LiFeAs [P4/nmm]
functional: r2SCAN
density of states within about 0.2 eV of the Fermi level: 0.485 states/eV per atom
spin polarisation near the Fermi level: 10.44 %
largest spin moment on one atom: 2.270 μB

CoCrS2Br2 [Pmm2]
functional: rVV10
remark: doubtful
density of states within about 0.2 eV of the Fermi level: 0.192 states/eV per atom
spin polarisation near the Fermi level: 47.81 %

BeCoNiGe(1 1 0) surface [F-43m], 5.8 Å film
functional: PBE
density of states within about 0.2 eV of the Fermi level: 0.535 states/eV per atom
largest spin moment on one atom: 0.000 μB

Pb5Sb(10-10) surface [R32], 3.4 Å film
functional: PBEsol
remark: doubtful
density of states within about 0.2 eV of the Fermi level: 0.531 states/eV per atom

ordered Hf0.5Ti0.5Si(0 1 0) surface [Pmc21], 15.3 Å film
functional: PBEsol
density of states within about 0.2 eV of the Fermi level: 0.610 states/eV per atom

CuSnO2 [P4mm], isolated sheet, 1 layer
functional: rev-vdW-DF2
remark: doubtful
density of states within about 0.2 eV of the Fermi level: 0.247 states/eV per atom

VWSi4 [Cmmm]
functional: r2SCAN
density of states within about 0.2 eV of the Fermi level: 0.303 states/eV per atom

ordered Hf0.5Zr0.5C(1 1 0) surface [P4/mmm], 4.6 Å film
functional: PW91
remark: doubtful
density of states within about 0.2 eV of the Fermi level: 0.069 states/eV per atom

Nb2GeS(0 1 0) surface [Imm2], 5.2 Å film
functional: PBEsol
density of states within about 0.2 eV of the Fermi level: 0.781 states/eV per atom

CdI2-type titanium(IV) telluride, isolated sheet, 1 layer
functional: PBE
density of states within about 0.2 eV of the Fermi level: 0.486 states/eV per atom

Ta (elemental tantalum) [Im-3m], (1 1 0) slab, 21.1 Å film
functional: PBEsol
density of states within about 0.2 eV of the Fermi level: 1.331 states/eV per atom

TiVO4(1 0 0) surface [Cmmm], 9.8 Å film
functional: PBE
density of states within about 0.2 eV of the Fermi level: 0.332 states/eV per atom
spin polarisation near the Fermi level: 97.24 %
largest spin moment on one atom: 0.995 μB

Pd (palladium) [Fm-3m], (0 0 1) slab, 7.8 Å film
functional: r2SCAN
density of states within about 0.2 eV of the Fermi level: 1.998 states/eV per atom

B1 zirconium(III) nitride(0 0 1) surface, 4.6 Å film
functional: r2SCAN
density of states within about 0.2 eV of the Fermi level: 0.486 states/eV per atom

PtNiGeSi(1 0 0) surface [Pmn21], 7.0 Å film
functional: PW91
density of states within about 0.2 eV of the Fermi level: 0.465 states/eV per atom

MoAlSi(0001) surface [P3212], 8.8 Å film
functional: r2SCAN
density of states within about 0.2 eV of the Fermi level: 0.566 states/eV per atom